{"formula": "gas-phase ligand exchange between Ni(TMEDA)Cl2 and AlH3 to give NiH(TMEDA)Cl and AlH2Cl", "case": "tmeda: tetramethylethylenediamine", "xc": "ωB97X-D3(BJ)", "length of the reacting Ni–Cl bond in the first reactant [Å]": 2.21, "Mayer bond order of the first reactant's reacting nickel–chlorine bond": 0.83, "Hirshfeld charge q_Ni in reactant 1 [e]": 0.28, "R_Al–H (reacting bond in reactant 2) [Å]": 1.59, "MBO(Al–H) for the reacting bond in the second reactant": 0.95, "Hirshfeld charge of the aluminum atom in the second reactant [e]": 0.49}
{"formula": "product complex of the gas-phase ligand exchange Ni(acac)2 + AlCl3 → Ni(acac)Cl + Al(acac)Cl2", "case": "triplet; acac: acetylacetonate", "xc": "ωB97X-D3(BJ)", "d(Ni–Cl) of the additional bond between the reactants [Å]": 2.32, "Mayer bond index of the additional Ni–Cl bond joining the two reactants": 0.54, "d(O–Al) of the additional bond between the reactants [Å]": 1.97, "Mayer bond index of the additional O–Al bond joining the two reactants": 0.46, "Hirshfeld charge of the first reactant fragment [e]": 0.30, "net spin population (α − β) on the first reactant moiety": 1.84}
{"formula": "exchange reaction NiCl2(g) + AlH3(g) → NiHCl(g) + AlH2Cl(g)", "xc": "ωB97X-D3(BJ)", "length of the reacting Ni–Cl bond in the first reactant [Å]": 2.07, "Mayer bond order of the first reactant's reacting nickel–chlorine bond": 1.15, "Hirshfeld charge q_Ni in reactant 1 [e]": 0.41, "R_Al–H (reacting bond in reactant 2) [Å]": 1.59, "MBO(Al–H) for the reacting bond in the second reactant": 0.95, "Hirshfeld charge of the aluminum atom in the second reactant [e]": 0.49}
{"formula": "gaseous NiCl2(PH3)", "case": "name: dichloro(phosphine)nickel", "xc": "ωB97X-D3(BJ)", "Ni–Cl distance (center to ligand) [Å]": 2.132, "d(Ni–P) [Å]": 2.320, "Cl–Ni–Cl valence angle [deg]": 159, "smallest Cl–Ni–P bond angle [deg]": 97, "maximum Cl-Ni-P angle [deg]": 104}
{"formula": "gas-phase protolysis Ni(tmeda)Cl2 + CH3OH → Ni(tmeda)(CH3O)Cl + HCl", "case": "tmeda: tetramethylethylenediamine", "xc": "ωB97X-D3(BJ)", "length of the reacting Ni–Cl bond in the first reactant [Å]": 2.21, "Mayer bond order of the first reactant's reacting nickel–chlorine bond": 0.83, "Hirshfeld charge q_Ni in reactant 1 [e]": 0.28, "R_H–O (reacting bond in reactant 2) [Å]": 0.96, "MBO(H–O) for the reacting bond in the second reactant": 0.98}
{"formula": "the gas-phase protolysis NiCp2 + HCl → NiCpCl + CpH", "xc": "ωB97X-D3(BJ)", "interatomic distance R(Ni-Cl) of the newly created bond in the first product [Å]": 2.10, "Mayer bond index for the Ni-Cl bond formed in the first product": 1.02, "Ni Hirshfeld charge (first product) [e]": 0.26, "length of the newly formed H–C bond in the second product [Å]": 1.11, "BO_Mayer(H–C) of the new bond in product 2": 0.92}
{"formula": "reactant complex of the gas-phase ligand exchange Ni(tmeda)Cl2 + BH3 → NiH(tmeda)Cl + BH2Cl", "case": "triplet; tmeda: tetramethylethylenediamine", "xc": "ωB97X-D3(BJ)", "scissile Ni–Cl bond distance [Å]": 2.27, "bond order (Mayer) of the Ni–Cl bond broken on going from reactants to products": 0.68, "scissile B–H bond distance [Å]": 1.21, "bond order (Mayer) of the B–H bond broken on going from reactants to products": 0.89, "nickel–hydrogen distance for the bond that the reaction forms [Å]": 3.58, "Mayer bond order (MBO) of the Ni–H bond created during the reaction": 0.00}
{"formula": "gas-phase ligand exchange between Ni(TMEDA)Cl2 and AlH(CH3)2 to give NiH(TMEDA)Cl and Al(CH3)2Cl", "case": "tmeda: tetramethylethylenediamine", "xc": "ωB97X-D3(BJ)", "length of the reacting Ni–Cl bond in the first reactant [Å]": 2.21, "Mayer bond order of the first reactant's reacting nickel–chlorine bond": 0.83, "Hirshfeld charge q_Ni in reactant 1 [e]": 0.28, "R_Al–H (reacting bond in reactant 2) [Å]": 1.59, "MBO(Al–H) for the reacting bond in the second reactant": 0.94, "Hirshfeld charge of the aluminum atom in the second reactant [e]": 0.55}